First-principles data

With vdW-DF3-opt2, we obtain for the (110) face of Sn2InPd2RhY3 (space group Amm2, no. 38) (7.1 Å film) an E_vac − EF of 3.7 eV. Calculations on Co5Cu2 (space group Immm) with GGA-PBEsol yield an electronic density of states near the Fermi level (within about 0.2 eV) of 1.063 states/eV per atom, a spin polarisation near the Fermi level of -69.66 %, a modulus of rigidity (Hill average) of 94.74 GPa, a Young's modulus E in the Hill approximation of 248.0 GPa, a largest local magnetic moment (spin contribution) of 1.637 μ_B and a Hill-averaged Poisson ratio of 0.309. With LDA, we obtain for the (100) surface of GaAlAsSb (space group Pmm2) (18.8 Å film) an ionization energy of 4.9 eV. Calculations on a neutral V_Y center (site 1 of 2) in AlSc2Y3N6 (space group C2/m, no. 12) (36-atom cell) with GGA-PBEsol (remark: doubtful: the moment doesn't fit the electron count, so bands are partly filled on this k-mesh) yield a calculated widest band gap in the vicinity of the Fermi level of 0.506 eV and a calculated gap between the highest occupied and lowest unoccupied levels of 0.000 eV. With HSE06, we obtain for the (110) face of NiVGe (space group Pnma, no. 62) (4.6 Å film) a calculated bandgap energy of 0.0 eV. Calculations on the (100) face of Al5P2Sb3 (space group I-4m2, no. 119) (6.2 Å film) with mBEEF yield an electron affinity (EA) of 5.1 eV. With r²SCAN, we obtain for a (110) thin film of TlFrCl3 (about 8 Å thick, with I for the outermost Cl) an electron affinity (EA) of 4.8 eV. With PET-OMat-S (machine-learned potential), we obtain for a neutral V_Cu center in Cu4PdMn (space group F-43m, no. 216) (24-atom cell, from the pure elements) a formation energy E_f of 0.7 eV.